{"compound": "bare (111) face of copper", "system": "reaction CoCp(CO)2 → Co(CO)2* + C5H5* (CoCp(CO)2 = dicarbonyl(cyclopentadienyl)cobalt) at a full inhibitor layer of butanethiol (bound by BuSH → C4H9S* + ½ H2; 6.1 per nm²), cell footprint 1.48 nm²", "method": "optB88-vdW//r2SCAN+rVV10", "remark": "not checked against measurements; a structure isn't fully relaxed; from a constrained structure, not a true saddle; the inhibitors move aside, over an unknown barrier", "energy of the transition state with respect to the separated reactants [eV]": 6.17, "activation barrier relative to the adsorbed state [eV]": 6.69, "increase in TS energy caused by the inhibitor, relative to the uninhibited surface, each at its best site [eV]": 6.56}